First-principles data

rhombohedral KGdS₂ (potassium gadolinium sulfide) (space group #166), (112̄0) slab, 8.1 Å thick film; DFT-r2SCAN (remark: doubtful: it includes the strain energy of another functional's geometry); surface energy: 0.7 J/m2
(001)-oriented monoclinic intermetallic ScIrGa₂ surface (space group #11), 4.8 Å thick film; DFT-r2SCAN; surface energy: 1.4 J/m2
hexagonal CsRbY₂Se₄ (cesium rubidium yttrium selenide) (space group #187), (112̄0) slab, 4.2 Å thick film; DFT-PBEsol; surface energy: 0.4 J/m2
trigonal InAlAs₂ (indium aluminum arsenide) (space group #156), (112̄0) slab, 8.3 Å thick film; DFT-HSE06; surface energy: 0.5 J/m2
(100)-oriented tetragonal intermetallic Zr₂Co₂Sn surface (space group #127), 7.1 Å thick film; HSEsol (remark: doubtful: it includes the strain energy of another functional's geometry); surface energy: 2.1 J/m2
(100)-oriented monoclinic intermetallic Ba₄Sr₂Ca₃ surface (space group #12), 9.4 Å thick film; DFT (LDA) (remark: doubtful: it includes the strain energy of another functional's geometry); surface energy: 0.5 J/m2
(110)-oriented NaCl-type RaO surface, 22.1 Å thick film; DFT-r2SCAN; surface energy: 0.7 J/m2
CsK2At3 (space group P-3m1), (10-10) surface, 9.0 Å film; DFT-r2SCAN; surface energy: 0.2 J/m2
SnHgS2 (space group P-1), (100) surface, 3.7 Å film; DFT-HSE06 (remark: doubtful: it includes the strain energy of another functional's geometry); surface energy: 0.2 J/m2
Hf2Sn (space group I4/mmm), (001) surface, 14.4 Å film; rev-vdW-DF2 (remark: doubtful: it includes the strain energy of another functional's geometry); surface energy: 2.8 J/m2
Cs4RuO4 (space group I4/m), (001) surface, 11.8 Å film; DFT-PBEsol (remark: not the ground state); surface energy: 0.2 J/m2
(112̄0)-oriented trigonal intermetallic Mg₃Y₂Au₄ surface (space group #164), 9.5 Å thick film; DFT-PBEsol; surface energy: 1.1 J/m2
(010)-oriented monoclinic Pb₄SnSe₂Te₃ surface (space group #12), 8.9 Å thick film; HISS (remark: doubtful: it includes the strain energy of another functional's geometry); surface energy: 0.2 J/m2
hexagonal V₂ZnN (vanadium zinc nitride) (space group #194), (101̄0) slab, 12.4 Å thick film; r2SCAN+rVV10; surface energy: 2.9 J/m2
tetragonal Mg₂HgZnSe₄ (magnesium mercury zinc selenide) (space group #121), (100) slab, 5.9 Å thick film; PET-OMat-S+D3(BJ) (machine-learned potential); surface energy: 1.0 J/m2
monoclinic Sr₂Cu₂HfSe₅ (strontium copper hafnium selenide) (space group #12), (010) slab, 6.0 Å thick film; r2SCAN+SOC (remark: doubtful: it includes the strain energy of another functional's geometry); surface energy: 0.7 J/m2
PbS (space group P21/m), (010) surface, 8.0 Å film; DFT-PBEsol; surface energy: 0.2 J/m2
(110)-oriented tetragonal intermetallic Ti₅RuFe₄ surface (space group #123), 8.3 Å thick film; DFT-HSE06 (remark: doubtful: it includes the strain energy of another functional's geometry); surface energy: 3.3 J/m2
monoclinic MgTl₂Cl₄ (magnesium thallium chloride) (space group #12), (110) slab, 10.8 Å thick film; DFT-PBEsol; surface energy: 0.2 J/m2
(101̄0)-oriented hexagonal intermetallic WNi₂ surface (space group #191), 10.5 Å thick film; DFT-PBEsol; surface energy: 3.1 J/m2
orthorhombic LiFeN (lithium iron nitride) (space group #31), (100) slab, 7.1 Å thick film; DFT-PBEsol; surface energy: 1.9 J/m2
tetragonal Nb₂WSi₂ (niobium tungsten silicide) (space group #127), (100) slab, 9.8 Å thick film; DFT-HSE06 (remark: doubtful: it includes the strain energy of another functional's geometry); surface energy: 2.6 J/m2
(311)-oriented cubic intermetallic Sr₂Rh surface (space group #225), 10.9 Å thick film; SCAN+rVV10 (remark: doubtful: it includes the strain energy of another functional's geometry); surface energy: 0.7 J/m2
ScInAlN3 (space group C2/c), (010) surface, 14.0 Å film; DFT (LDA) (remark: doubtful: it includes the strain energy of another functional's geometry); surface energy: 2.5 J/m2
Ni8Te (space group I4/mmm), (001) surface, 7.2 Å film; SevenNet-0 (machine-learned potential); surface energy: 1.4 J/m2
AuAsTe (space group Pnma), (110) surface, 8.5 Å film; DFT-r2SCAN (remark: doubtful: it includes the strain energy of another functional's geometry); surface energy: 0.3 J/m2
rhombohedral TiCoSi₄ (titanium cobalt silicide) (space group #166), (112̄0) slab, 9.0 Å thick film; DFT-PBEsol; surface energy: 1.9 J/m2
YCu4Al2 (space group I4/mmm), (101) surface, 4.0 Å film; r2SCAN+SOC (remark: doubtful: it includes the strain energy of another functional's geometry); surface energy: 1.6 J/m2
(100)-oriented orthorhombic intermetallic TiTa surface (space group #65), 4.6 Å thick film; DFT-PBEsol; surface energy: 2.2 J/m2
monoclinic LaYCrN₄ (lanthanum yttrium chromium nitride) (space group #11), (110) slab, 7.6 Å thick film; OFR2 (remark: doubtful: it includes the strain energy of another functional's geometry); surface energy: 1.2 J/m2
HfRuSi (space group Pnma), (100) surface, 6.4 Å film; r2SCAN+D3(BJ)-ATM; surface energy: 3.0 J/m2
orthorhombic YbCoO₃ (ytterbium cobalt oxide) (space group #62), (001) slab, 10.0 Å thick film; MACE-MPA-0+D3(BJ) (machine-learned potential); surface energy: 1.7 J/m2